{"compound": "cuprite (cuprous oxide)", "system": "Mg replacing Cu paired with N replacing O", "method": "HSE06 hybrid DFT", "remark": "Mg_Cu–N_O(+1) has rearranged away from the named sites", "magnetic moment (q = +1) [μ_B]": 1}
{"compound": "monoclinic BiO6ScSr2", "space_group": "P21/c", "system": "Mn replacing Sc", "method": "r2SCAN with HSE06 band edges", "remark": "further charges may be stable", "transition level ε(+1/0) measured from the VBM [eV]": 2.36, "transition level ε(+1/0) measured down from the CBM [eV]": 1.34, "transition level ε(0/-1) measured from the VBM [eV]": 2.64, "transition level ε(0/-1) measured down from the CBM [eV]": 1.07, "transition level ε(-1/-2) measured from the VBM [eV]": 3.19, "transition level ε(-1/-2) measured down from the CBM [eV]": 0.52}
{"compound": "tetragonal CuMnO6Sb", "space_group": "P42nm", "system": "(100) surface, terminated by 3 O, with CuMnSb, pattern: 1 of 2 that end so beneath, from the bulk band edges", "method": "r2SCAN+U", "electron affinity (EA) [eV]": 7.31}
{"compound": "monoclinic Ba3I2Se4", "space_group": "C2/c", "system": "(001) surface, terminated by a half layer of Se, with I beneath, from the bulk band edges", "method": "r2SCAN+rVV10", "electron affinity (EA) [eV]": 3.81}